First-principles data

orthorhombic CsLi2Sb (Pmmn, orthorhombic)
functional: DD-RSH-CAM
calculated band gap Eg: 1.77 eV

VTaCO (P-6m2)
functional: PBEsol+DMFT
calculated band gap Eg: 0.00 eV